Calculations on the (11-20) surface of InBiTe2 [R3m] (13.1 Å film) with TASK yield an electron affinity of 3.35 eV.
With r2SCAN+SOC, we obtain for a neutral C vacancy defect (Vac_C) (site 2 of 2) in W4C3 [I4/mmm, no. 139] (supercell of 35 atoms) a density of states within about 0.4 eV of the Fermi level of 0.393 states/eV per atom.
With SOGGA, we obtain for chromic oxide(010) surface [Immm, no. 71] (7.7-Å-thick slab) (remark: not the ground state) an electron affinity of 3.77 eV. Measurements on Cr2O3 (R-3c) find an electron affinity of 3.93 eV.
With SOGGA11, we obtain for BaSrAu4Al2Sn2 [Imma] a volume of 24.3 Å³/atom.
Calculations on Zr substituting for Ti in Ti2NbSi2 [P4/mbm] (1 in 12) with HSE06 yield a density of states within about 0.4 eV of the Fermi level of 0.379 states/eV per atom.
With HSE06, we obtain for a neutral N vacancy defect (Vac_N) (next to 3 In, 2 Sc and 1 Y) in YScIn2N4 [P2/m, no. 10] (supercell of 32 atoms) a calculated widest gap near the Fermi level of 1.431 eV and a calculated gap between filled and empty levels of 0.000 eV.
With MACE-MPA-0 (machine-learned potential), we obtain for a neutral Pd self-interstitial (Pd_i) in Pd3S8 [R-3, no. 148] (S-rich limit, 33-atom supercell) a defect formation energy of -0.29 eV.
Calculations on Mg7CdRh4 [C2/m] (close pair) with LDA (remark: doubtful: it includes the strain energy of another functional's geometry) yield an interaction energy of the pair (negative for attraction) of 0.032 eV.
With r2SCAN+SOC, we obtain for ordered Sn0.25Ge0.75(110) surface [Imm2, no. 44] (slab thickness 11.9 Å, H-passivated) an ionization energy of 4.46 eV.
Calculations on Bi substituting for P (Bi_P) in wurtzite-derived Mg2PN3 (1 out of 8) with PBEsol+D3(BJ) (remark: doubtful: it includes the strain energy of another functional's geometry) yield a substitution energy of 6.98 eV.
With r²SCAN, we obtain for TiV2Si6(001) surface [C222, no. 21] (12.8-Å-thick slab) a mean distance to the nearest neighbour of 2.483 Å, a distance between the film's outermost nuclei of 10.81 Å and a shortest distance between two atoms of 2.427 Å.
With GGA-PBEsol, we obtain for a neutral He interstitial in La3MnGaSe7 [P63] (24-atom cell) (remark: not the ground state) a net spin moment of the cell of 10 μB and a largest spin moment on one atom of 4.256 μB.